DFT results

r2SCAN gives BaMg5Ga2 [Immm, #71] a volume of 25 Å³/atom.
r2SCAN+rVV10 gives PdCr2Te6 [P-31m, #162] a formation energy of -0.3 eV/atom.
r2SCAN+U gives MgCr2O2(PO4)2 [Fddd] a site moments (Cr) of 1.84 μB.
r2SCAN+rVV10 predicts that TlGeBr3 [Pnma, #62] has a mean Bader charge (Tl) of 0.71 e, a mean Bader charge (Ge) of 1.00 e and a mean Bader charge (Br) of -0.57 e.
r2SCAN+U gives CrNbF6 [I4/mmm, #139] a mean Bader basin volume (Cr) of 10.7 Å³, a mean Bader basin volume (Nb) of 10.5 Å³ and a mean Bader basin volume (F) of 16.4 Å³.
r2SCAN predicts that BaPdInGa [R3m, #160] has an absorption of a small sphere in water (400 to 700 nm) of 27 μm²/μm³ and an absorption of a small sphere in water (700 to 1350 nm) of 6.4 μm²/μm³.
r2SCAN gives Mn2Ni9Sb [P4/mmm, #123] a formation energy of -0.2 eV/atom.
r2SCAN gives B20 FeGe [P213, #198] a field gradient Vzz (Fe) of -1.17 ×10²¹ V/m², a field gradient's asymmetry (Fe) of 0.58, a field gradient Vzz (Ge) of -7.68 ×10²¹ V/m², a field gradient's asymmetry (Ge) of 0.08, a quadrupole coupling size (Ge) of 36.4 MHz and a highest NQR line (Ge) of 6.06 MHz.
r2SCAN+rVV10 shifted to the HSE06 gap predicts that Cs2RbAs2Cl9 [P-3m1, #164] has a refractive index at 589 nm (across c) of 2.16 and a refractive index at 589 nm (along c) of 2.15.
r2SCAN+U gives Ca2NiTa2O8 [C2/c, #15] a site moments (Ni) of 1.73 μB.
r2SCAN+rVV10 gives Cs2KZrCl6 [Fm-3m] an effective density of valence states at 300 K of 8e+20 per cm³.
HSE06 predicts that KNa3H4 [I4/mmm, #139] has a computed band gap of 4.0 eV.